DFT (PBEsol) gives Ba2Sr3Pd (space group Cmcm) an enthalpy of formation of -0.20 eV/atom.